Simulation summary

Compound  Symmetry  Functional  Remark  Result
rock-salt barium monotelluride  -  GGA-PBEsol  -  static dielectric constant 13
PtCs2C2  P-3m1, No. 164  r²SCAN  doubtful  hole mass (harmonic mean over directions) 0.374 m_e